Relaxed structures from a DFT study of Hf(CH3O)(MeCp) adsorbed on Si-terminated HfSi(210) (axes b < c < a)

They can include metastable forms and reference structures, such as a clean host or a free molecule. Learned potentials proposed many of the starting structures, and made any amorphous part.

A slab (C7H10Hf25OSi24), relaxed in rev-vdW-DF2 with the first 20 atoms held:
67
Lattice="11.48 0 0 -4.7718 9.3161 0 0 0 25" pbc="T T F"
Si 0.788 1.233 6
Si 4.815 4.577 6
Si -1.598 5.891 6
Si 2.429 9.235 6
Hf 9.566 1.217 6.156
Hf 3.223 2.393 6.156
Hf 7.18 5.875 6.156
Hf 0.837 7.051 6.156
Hf 6.514 2.595 6.669
Hf 0.172 3.771 6.669
Hf 4.129 7.253 6.669
Hf -2.214 8.428 6.669
Si 4.923 0.411 6.825
Si 8.95 3.754 6.825
Si 2.537 5.069 6.825
Si 6.564 8.412 6.825
Si 2.329 3.303 8.543
Si 7.395 4.618 8.543
Si -0.057 7.961 8.543
Si 5.009 9.276 8.543
Hf 0.718 1.129 8.747
Hf -1.629 5.752 8.736
Hf 4.687 4.603 8.752
Hf 2.3 9.263 8.752
Hf 4.034 1.348 9.237
Hf 9.189 2.485 9.245
Hf 6.781 7.154 9.239
Si 6.46 2.516 9.34
Hf 1.64 5.99 9.251
Si -2.317 8.456 9.348
Si 0.084 3.76 9.397
Si 4.06 7.172 9.351
Si -2.572 6.719 11.041
Hf 2.255 3.312 11.195
Hf 7.384 4.506 11.203
Hf -0.169 7.939 11.203
Hf 4.986 9.165 11.199
Si 4.968 3.314 11.331
Si 2.556 7.96 11.347
Si -0.134 2.063 11.382
Hf 6.751 1.228 11.601
Hf 4.321 5.87 11.603
Hf -0.837 4.793 11.708
Hf 1.611 0.051 11.765
Si 4.041 1.185 12.027
Si 9.044 2.489 12.03
Si 1.624 5.812 12.058
Si 6.635 7.124 12.107
Hf -2.494 6.969 13.604
O -2.904 8.977 13.895
H -0.787 4.178 14.044
H 8.032 4.082 14.54
C -1.384 4.964 14.541
H 1.182 1.404 14.782
C 1.942 0.624 14.946
H 2.94 1.095 14.945
C 8.714 4.851 14.9
H 0.183 6.424 15.189
C -0.847 6.079 15.251
H 6.239 5.712 15.825
C 8.384 5.906 15.786
H 1.757 0.135 15.916
C -1.897 6.663 16.002
C 7.05 6.144 16.427
H 6.842 7.217 16.554
H -1.81 7.54 16.641
H 7.013 5.681 17.427

A slab (C7H10Hf25OSi24), relaxed in rev-vdW-DF2 with the first 20 atoms held:
67
Lattice="11.48 0 0 -4.7718 9.3161 0 0 0 25" pbc="T T F"
Si 0.788 1.233 6
Si 4.815 4.577 6
Si -1.598 5.891 6
Si 2.429 9.235 6
Hf 9.566 1.217 6.156
Hf 3.223 2.393 6.156
Hf 7.18 5.875 6.156
Hf 0.837 7.051 6.156
Hf 6.514 2.595 6.669
Hf 0.172 3.771 6.669
Hf 4.129 7.253 6.669
Hf -2.214 8.428 6.669
Si 4.923 0.411 6.825
Si 8.95 3.754 6.825
Si 2.537 5.069 6.825
Si 6.564 8.412 6.825
Si 2.329 3.303 8.543
Si 7.395 4.618 8.543
Si -0.057 7.961 8.543
Si 5.009 9.276 8.543
Hf 4.689 4.643 8.717
Hf 0.734 1.108 8.758
Hf -1.65 5.762 8.755
Hf 2.305 9.249 8.765
Hf 4.025 1.324 9.237
Hf 9.188 2.482 9.248
Hf 1.643 5.998 9.24
Si 6.47 2.496 9.333
Si 0.073 3.758 9.339
Hf 6.784 7.141 9.257
Si -2.318 8.413 9.35
Si 4.064 7.186 9.413
Si 4.9 3.33 11.028
Hf 2.219 3.343 11.181
Hf 7.336 4.492 11.222
Hf -0.157 8 11.19
Hf 4.983 9.183 11.204
Si -0.14 2.069 11.34
Si -2.551 6.719 11.338
Si 2.566 7.982 11.404
Hf 1.57 0.062 11.623
Hf -0.811 4.732 11.612
Hf 6.721 1.276 11.669
Hf 4.358 5.81 11.8
Si 9.07 2.535 12.034
Si 1.547 5.865 12.042
Si 3.969 1.222 12.115
Si 6.651 7.211 12.065
Hf 5.174 3.25 13.621
O 4.346 5.147 13.875
H 7.347 0.847 14.12
H 0.293 8.676 14.437
C 6.715 1.591 14.636
H 8.083 3.37 14.766
H 3.009 6.435 14.79
C 3.993 5.975 14.983
C 7.151 2.892 15.055
H 4.747 6.769 15.108
H 3.664 0.105 15.24
C 5.462 1.311 15.266
C -0.015 9.308 15.284
C 6.149 3.43 15.895
H 3.933 5.373 15.904
C 5.095 2.471 16
H 0.232 8.771 16.215
H 6.17 4.415 16.356
H 4.183 2.58 16.586

A slab (C7H10Hf25OSi24), relaxed in rev-vdW-DF2 with the first 20 atoms held:
67
Lattice="11.48 0 0 -4.7718 9.3161 0 0 0 25" pbc="T T F"
Si 0.788 1.233 6
Si 4.815 4.577 6
Si -1.598 5.891 6
Si 2.429 9.235 6
Hf 9.566 1.217 6.156
Hf 3.223 2.393 6.156
Hf 7.18 5.875 6.156
Hf 0.837 7.051 6.156
Hf 6.514 2.595 6.669
Hf 0.172 3.771 6.669
Hf 4.129 7.253 6.669
Hf -2.214 8.428 6.669
Si 4.923 0.411 6.825
Si 8.95 3.754 6.825
Si 2.537 5.069 6.825
Si 6.564 8.412 6.825
Si 2.329 3.303 8.543
Si 7.395 4.618 8.543
Si -0.057 7.961 8.543
Si 5.009 9.276 8.543
Hf 2.303 9.299 8.717
Hf 0.737 1.102 8.755
Hf 4.691 4.593 8.768
Hf -1.65 5.764 8.758
Hf 4.028 1.339 9.238
Hf 1.638 5.983 9.239
Hf 6.802 7.139 9.245
Hf 9.172 2.483 9.255
Si 4.082 7.156 9.335
Si -2.312 8.413 9.339
Si 6.449 2.528 9.41
Si 0.07 3.753 9.351
Si 2.512 7.991 11.034
Hf 2.228 3.337 11.191
Hf 7.37 4.522 11.204
Hf -0.169 7.998 11.182
Hf 4.951 9.146 11.22
Si -0.166 2.056 11.339
Si -2.524 6.722 11.343
Si 4.952 3.322 11.403
Hf 1.574 0.071 11.609
Hf -0.813 4.716 11.625
Hf 4.335 5.938 11.667
Hf 6.743 1.152 11.792
Si 3.932 1.204 12.038
Si 6.683 7.184 12.029
Si 9.038 2.547 12.065
Si 1.586 5.88 12.112
Hf 2.777 7.907 13.644
O 6.751 0.505 13.867
H 5.107 5.732 14.319
H 6.415 8.262 14.575
H 5.511 1.959 14.667
H 2.564 4.946 14.838
C 4.325 6.33 14.805
C 6.39 1.359 14.954
C 3.01 5.89 15.137
H 7.229 2.035 15.189
C 4.534 7.615 15.413
C 5.813 8.388 15.486
H 10.397 0.147 15.627
H 6.135 0.759 15.841
C 2.379 6.911 15.889
C 3.326 7.962 16.072
H 1.361 6.883 16.274
H 6.418 8.036 16.339
H 3.169 8.878 16.638

A slab (C7H10Hf25OSi24), relaxed in rev-vdW-DF2 with the first 20 atoms held:
67
Lattice="11.48 0 0 -4.7718 9.3161 0 0 0 25" pbc="T T F"
Si 0.788 1.233 6
Si 4.815 4.577 6
Si -1.598 5.891 6
Si 2.429 9.235 6
Hf 9.566 1.217 6.156
Hf 3.223 2.393 6.156
Hf 7.18 5.875 6.156
Hf 0.837 7.051 6.156
Hf 6.514 2.595 6.669
Hf 0.172 3.771 6.669
Hf 4.129 7.253 6.669
Hf -2.214 8.428 6.669
Si 4.923 0.411 6.825
Si 8.95 3.754 6.825
Si 2.537 5.069 6.825
Si 6.564 8.412 6.825
Si 2.329 3.303 8.543
Si 7.395 4.618 8.543
Si -0.057 7.961 8.543
Si 5.009 9.276 8.543
Hf 0.757 1.095 8.724
Hf 4.682 4.614 8.751
Hf -1.658 5.776 8.763
Hf 2.297 9.27 8.757
Hf 4.026 1.336 9.25
Hf 1.648 6.006 9.25
Hf 6.791 7.144 9.235
Hf 9.169 2.495 9.257
Si 0.071 3.788 9.332
Si 4.062 7.186 9.345
Si 6.446 2.523 9.358
Si -2.308 8.416 9.387
Si -0.173 2.044 11.056
Hf 2.191 3.334 11.223
Hf 7.366 4.517 11.195
Hf -0.149 8.004 11.19
Hf 4.973 9.17 11.19
Si 4.93 3.321 11.339
Si -2.543 6.746 11.344
Si 2.558 7.992 11.351
Hf 6.722 1.247 11.626
Hf 4.331 5.897 11.61
Hf -0.79 4.726 11.653
Hf 1.532 0.134 11.755
Si 6.632 7.148 12.022
Si 4.003 1.188 12.058
Si 1.607 5.873 12.064
Si 9.072 2.524 12.161
Hf -0.026 2.216 13.69
O 1.058 0.455 13.845
H -0.798 5.888 13.877
H -2.423 5.205 14.28
C -1.408 5.385 14.664
H -3.46 7.89 14.662
C -3.185 8.937 14.876
H -2.086 9.029 14.893
H 1.415 4.645 15.132
C -0.766 4.137 15.167
C 0.63 3.933 15.378
H -1.481 6.146 15.461
H 8.965 2.809 15.586
C -1.439 2.968 15.619
H -3.594 9.225 15.854
C 0.809 2.659 15.98
C -0.472 2.058 16.124
H 1.765 2.218 16.253
H 10.797 1.074 16.539

A slab (C7H10Hf25OSi24), relaxed in rev-vdW-DF2 with the first 20 atoms held:
67
Lattice="11.48 0 0 -4.7718 9.3161 0 0 0 25" pbc="T T F"
Si 0.788 1.233 6
Si 4.815 4.577 6
Si -1.598 5.891 6
Si 2.429 9.235 6
Hf 9.566 1.217 6.156
Hf 3.223 2.393 6.156
Hf 7.18 5.875 6.156
Hf 0.837 7.051 6.156
Hf 6.514 2.595 6.669
Hf 0.172 3.771 6.669
Hf 4.129 7.253 6.669
Hf -2.214 8.428 6.669
Si 4.923 0.411 6.825
Si 8.95 3.754 6.825
Si 2.537 5.069 6.825
Si 6.564 8.412 6.825
Si 2.329 3.303 8.543
Si 7.395 4.618 8.543
Si -0.057 7.961 8.543
Si 5.009 9.276 8.543
Hf 0.755 1.095 8.739
Hf -1.667 5.788 8.748
Hf 4.686 4.605 8.752
Hf 2.301 9.261 8.752
Hf 4.025 1.332 9.246
Hf 9.168 2.496 9.24
Hf 1.648 6.006 9.235
Hf 6.803 7.142 9.243
Si 6.446 2.514 9.349
Si 4.075 7.175 9.339
Si 0.069 3.797 9.35
Si -2.303 8.421 9.4
Si -0.187 2.061 11.051
Hf 2.219 3.279 11.201
Hf 7.369 4.509 11.196
Hf -0.13 7.967 11.192
Hf 4.999 9.166 11.204
Si 4.942 3.302 11.345
Si 2.584 7.97 11.33
Si -2.516 6.718 11.383
Hf 6.704 1.209 11.6
Hf 4.367 5.885 11.599
Hf 1.548 0.134 11.718
Hf -0.77 4.705 11.768
Si 4.011 1.149 12.043
Si 1.658 5.843 12.021
Si 6.663 7.146 12.027
Si 9.008 2.474 12.101
Hf -0.181 2.284 13.627
O -0.483 4.309 13.896
H -3.034 8.979 14.168
H 5.768 8.608 14.4
C 1.019 0.363 14.63
H 3.325 2.062 14.658
C 11.105 0.108 14.843
H -1.13 6.074 14.769
C -0.381 5.284 14.935
H 0.624 5.739 14.914
C 1.39 1.496 15.429
C 2.763 2.062 15.605
C 10.6 1.111 15.702
H -0.562 4.811 15.912
H 9.569 1.206 16.035
H 2.725 3.093 15.986
C 0.211 1.958 16.069
H 3.334 1.457 16.328
H 0.162 2.81 16.744
